According to DFT (PBEsol), In3Ga3PAs5 (R3) has a formation energy of -0.22 eV/atom.

According to r2SCAN meta-GGA, WCo4Ga3 (P4/mmm) has a V/N of 11.8 Å³ per atom.